compound  symmetry  case  method  remark  result  experiment
AlCd2LiSe4  I-4, No. 82  Ga replacing Al (GaAl), 1 of 5 replaced  DD-r2SCANH  -  theoretical max. energy gap near E_F 3.122 eV; theoretical gap between the highest occupied and lowest unoccupied levels 3.122 eV  -
RbSe  P31m  -  GW (G0W0 from r2SCAN)  -  theoretical max. energy gap near E_F 2.930 eV; theoretical gap between the highest occupied and lowest unoccupied levels 2.930 eV  -
strontium metavanadate  C2/m, No. 12  K replacing Sr (K_Sr), 1 of 6 replaced  PBEsol  doubtful: the moment doesn't fit the electron count, so bands are partly filled on this k-mesh  theoretical max. energy gap near E_F 2.418 eV; theoretical gap between the highest occupied and lowest unoccupied levels 0.000 eV  -
boron monoselenide  -  Si replacing B (SiB) in a sheet, 1 of 32 replaced  HISS  -  theoretical max. energy gap near E_F 3.750 eV; net magnetic moment of the simulation cell (spin only) 1 Bohr magnetons; highest spin moment of any atom 0.076 Bohr magnetons  -
CdCs2S2  Ibam, No. 72  Br replacing S (BrS), 1 of 12 replaced  HISS  -  theoretical max. energy gap near E_F 1.972 eV; theoretical gap between the highest occupied and lowest unoccupied levels 1.061 eV; net magnetic moment of the simulation cell (spin only) 1 Bohr magnetons; highest spin moment of any atom 0.184 Bohr magnetons  -
C2IKN2  C2/m, No. 12  neutral N-site vacancy (VN), 24-atom simulation cell  DD-RSH-CAM  doubtful  theoretical max. energy gap near E_F 4.217 eV  -
O8Si2SnZn2  C2/m, No. 12  neutral Sn antisite on the Zn site (SnZn), 26-atom simulation cell  vdW-DF2  -  theoretical max. energy gap near E_F 1.012 eV; theoretical gap between the highest occupied and lowest unoccupied levels 1.012 eV  -
ordered Cd0.75Hg0.25S0.75Se0.25  Cm, No. 8  In replacing Hg (InHg), 1 of 4 replaced  PBEsol  -  theoretical max. energy gap near E_F 0.313 eV; theoretical gap between the highest occupied and lowest unoccupied levels 0.000 eV  -
sodium hexachloromolybdate(III)  P-31c, No. 163  neutral Cl-site vacancy (VCl), 40-atom simulation cell  DSH  -  theoretical max. energy gap near E_F 4.370 eV; theoretical gap between the highest occupied and lowest unoccupied levels 4.370 eV; net magnetic moment of the simulation cell (spin only) 13 Bohr magnetons; highest spin moment of any atom 2.950 Bohr magnetons  -
FeVO4  Imma  F substituting for O (next to 1 V), 1 in 16  r2SCAN+rVV10  -  theoretical max. energy gap near E_F 0.555 eV; theoretical gap between the highest occupied and lowest unoccupied levels 0.555 eV  undoped FeVO4 (P-1): optical gap = 2.1 eV
PtS3SeTi  Cm, No. 8  neutral Ti antisite on the Pt site (TiPt), 36-atom simulation cell  r2SCAN+rVV10  -  theoretical max. energy gap near E_F 0.637 eV; theoretical gap between the highest occupied and lowest unoccupied levels 0.637 eV  -
perovskite zinc metagermanate  Pnma, No. 62  -  r2SCAN0  -  theoretical max. energy gap near E_F 5.541 eV; theoretical gap between the highest occupied and lowest unoccupied levels 5.541 eV  -
strontium gallate  I-42d, No. 122  neutral O-site vacancy (VO), 28-atom simulation cell  HSE06  -  theoretical max. energy gap near E_F 3.282 eV; theoretical gap between the highest occupied and lowest unoccupied levels 3.282 eV  undoped SrGa2O4 (phase not stated): optical gap = 4.7 eV (optical absorption)
YSc6N7  Immm  As substituting for N (site 4 of 4), 1 in 14  HISS  -  theoretical max. energy gap near E_F 0.889 eV; theoretical gap between the highest occupied and lowest unoccupied levels 0.889 eV  -
ordered BeSn0.5Ge0.5P2  I-4, No. 82  Pb replacing Ge (PbGe), 1 of 4 replaced  DD-r2SCANH  -  theoretical max. energy gap near E_F 1.380 eV; theoretical gap between the highest occupied and lowest unoccupied levels 1.380 eV  -
BrC2CsN2Ni  I4/mmm, No. 139  -  HSE06  -  theoretical max. energy gap near E_F 3.673 eV; theoretical gap between the highest occupied and lowest unoccupied levels 3.673 eV; highest spin moment of any atom 1.715 Bohr magnetons  -
Sr3GeSe4  Pmn21  neutral Sr vacancy (site 2 of 2), 32-atom cell  PBEsol  doubtful  theoretical max. energy gap near E_F 0.768 eV  -
CdGaInSe2Te2  C2, No. 5  -  HSE06  -  theoretical max. energy gap near E_F 1.765 eV; theoretical gap between the highest occupied and lowest unoccupied levels 1.765 eV  -
zinc diarsenide  I4_122, No. 98  -  HSE06  -  theoretical max. energy gap near E_F 1.086 eV; theoretical gap between the highest occupied and lowest unoccupied levels 1.086 eV  ZnAs2 (P21/c): band gap = 0.92 eV
HfLa2O5  Cmcm, No. 63  -  HSE06  -  theoretical max. energy gap near E_F 5.099 eV; theoretical gap between the highest occupied and lowest unoccupied levels 5.099 eV  -
Al4As3Ga2P3  P3m1, No. 156  Ge replacing Ga (GeGa) (site 1 of 2), 1 of 8 replaced  HSE06  doubtful  theoretical max. energy gap near E_F 0.771 eV; net magnetic moment of the simulation cell (spin only) 0.500 Bohr magnetons; highest spin moment of any atom 0.079 Bohr magnetons  -
Ca2InO6Os  P2_1/c, No. 14  neutral F interstitial (F_i), 40-atom simulation cell  HSE06  not the ground state; doubtful  theoretical max. energy gap near E_F 0.756 eV  -
HgZn5S3Se3  Pm  neutral Se vacancy (site 2 of 3), 24-atom cell  LDA  -  theoretical max. energy gap near E_F 1.113 eV; theoretical gap between the highest occupied and lowest unoccupied levels 1.113 eV  -
rhombohedral arsenic telluride  -  Si replacing Te (SiTe) (3-fold site), 1 of 21 replaced  r2SCANh  doubtful  theoretical max. energy gap near E_F 0.292 eV; theoretical gap between the highest occupied and lowest unoccupied levels 0.292 eV  undoped As2Te3 (C2/m): band gap = 1.0 eV (298 K)